Calculated properties

| Compound | Symmetry | Functional | Heat of formation [eV per atom] |
|---|---|---|---|
| ZrAgGa | C2/m | r2SCAN | -0.35 |